According to SevenNet-l3i5 (machine-learned potential), SrCu2GeS4 (P3221) (+4.5% uniaxial strain along [11-20]) has an E(ε) − E(0) of 7.802 meV/atom and a uniaxial tensile stress (negative in compression) of 2.636 GPa.